First-principles data

compound & space group & theory & calculated smallest direct gap [eV] \\
\hline
AgBiCdSe3 & Imm2 & HSE06 & 0.87 \\